[r²SCAN] Sr2Ti3O8 [C2/m]: calculated band gap Eg = 3.2 eV